In3AuCo (P3m1), (11-20) surface, 6.7 Å film
functional: DFT (r2SCAN)
surface energy γ: 0.88 J/m^2

V2InYO8 (I-4m2), (100) surface, 7.0 Å film
functional: DFT (PBEsol)
surface energy γ: 0.51 J/m^2